1. antiferrodistortive STO, titanium–oxygen divacancy (Vac(Ti)–Vac(O)), charge -1, spin 1/2, on the O site with 4 Sr and 2 Ti at a mean 2.49 Å, about C1 symmetry, nucleus: Sr with 12 O at 2.64 to 3.02 Å, 3.02 Å from the atom with the most spin: HSE06 (remark: this charge is never the stable one; some of the distortion may be the host's own; the isotropic part lacks core polarization) isotropic hyperfine interaction constant A_iso for ⁸⁷Sr 0.57 MHz, axial part (A∥ − A_iso)/2 of the ⁸⁷Sr hyperfine interaction -0.24 MHz